Calculated properties

We ran r2SCAN on hexagonal barium zinc germanide (BaZnGe) (space group P63/mmc) (NM calculation) and found that its mass density is 5.53 g/cm³, its E_coh is 3.06 eV/atom and its density of states at the Fermi energy is 0.167 per eV per atom.
When cubic Ir-Sn compound IrSn2 (space group Fm-3m) is calculated with r2SCAN, the mass density is 11.04 g/cm³, the energy above the lowest-energy combination of other phases is -45 meV/atom, the E_coh is 4.81 eV/atom and the density of states at the Fermi energy is 0.41 per eV per atom.
We ran r2SCAN on orthorhombic yttrium tantalum nitride (YTaN2) (space group Pnma) and found that its mass density is 9.86 g/cm³, its energy above the lowest-energy combination of other phases is 26 meV/atom, its E_coh is 7.05 eV/atom and its density of states at the Fermi energy is 0.10 per eV per atom.
We ran r2SCAN+rVV10 on monoclinic zinc aluminum telluride (Zn3Al2Te6) (space group C2) and found that its mass density is 5.19 g/cm³, its energy above the lowest-energy combination of other phases is 10 meV/atom and its E_coh is 3.04 eV/atom.
We ran r2SCAN+U+rVV10 on rhombohedral Rb6Li2MnW6O24·12H2O (space group R-3m) and found that its mass density is 4.28 g/cm³ and its energy above the lowest-energy combination of other phases is 12 meV/atom.
When CsCl-type CsI is calculated with r2SCAN, the mass density is 4.40 g/cm³, the energy above the lowest-energy combination of other phases is -266 meV/atom and the E_coh is 2.75 eV/atom. When it is measured, the density is 4.51 g/cm³ (298 K, unactivated) and the cohesive energy is 534 kJ/mol, or 2.77 eV per atom (heats of formation).
We ran r2SCAN+U on tetragonal ordered Mg0.2Cd0.8S (space group I-4) and found that its mass density is 4.25 g/cm³ and its energy above the lowest-energy combination of other phases is 8 meV/atom.
We ran r2SCAN on tetragonal zirconium nitride (Zr2N) (space group P42/mnm) and found that its mass density is 6.74 g/cm³, its energy above the lowest-energy combination of other phases is -34 meV/atom, its E_coh is 6.77 eV/atom and its density of states at the Fermi energy is 0.43 per eV per atom.
When orthorhombic KIO2F2 (space group Pca21) is calculated with r2SCAN, the mass density is 3.74 g/cm³, the energy above the lowest-energy combination of other phases is -41 meV/atom and the E_coh is 3.14 eV/atom.
When tetragonal titanium tantalum silicide (Ti2TaSi2) (space group P4/mbm) is calculated with r2SCAN, the mass density is 7.27 g/cm³, the energy above the lowest-energy combination of other phases is -6 meV/atom, the E_coh is 6.12 eV/atom and the density of states at the Fermi energy is 0.41 per eV per atom.
We ran r2SCAN+rVV10 on ScCl3 (space group C2/m) and found that its mass density is 2.44 g/cm³, its energy above the lowest-energy combination of other phases is -740 meV/atom and its E_coh is 4.55 eV/atom. As measured, ScCl3 (D0_5 type, R-3) has a density of 2.39 g/cm³. As measured, ScCl3 (R-3) has a cohesive energy of 4.45 eV per atom (heats of formation).
We ran r2SCAN on Rb2LiAlH6 (space group P-3m1) and found that its mass density is 2.41 g/cm³, its energy above the lowest-energy combination of other phases is -19 meV/atom and its E_coh is 2.43 eV/atom.
When tetragonal ordered Cd0.5Zn0.5Se (space group P-4m2) is calculated with r2SCAN+rVV10, the mass density is 5.52 g/cm³, the energy above the lowest-energy combination of other phases is 14 meV/atom and the E_coh is 2.87 eV/atom.
We ran r2SCAN+rVV10 on tetragonal lanthanum palladium antimonide (LaPd5Sb) (space group P4/mmm) and found that its mass density is 10.06 g/cm³, its energy above the lowest-energy combination of other phases is 75 meV/atom, its E_coh is 4.81 eV/atom and its density of states at the Fermi energy is 0.35 per eV per atom.
We ran r2SCAN on YSc5N6 (space group C2/m) and found that its mass density is 4.61 g/cm³, its energy above the lowest-energy combination of other phases is 39 meV/atom and its E_coh is 6.52 eV/atom.
When orthorhombic yttrium hafnium nitride (YHf2N) (space group Cmmm) is calculated with r2SCAN, the mass density is 9.90 g/cm³, the energy above the lowest-energy combination of other phases is 104 meV/atom, the E_coh is 6.33 eV/atom and the density of states at the Fermi energy is 0.83 per eV per atom.